Computed values

With r2SCAN, we obtain for YSc<sub>3</sub>Sb<sub>3</sub>Te (Immm) (Immm-ordered, unlike-pair fraction 50%) an average volume per atom of 26.8 A^3/atom.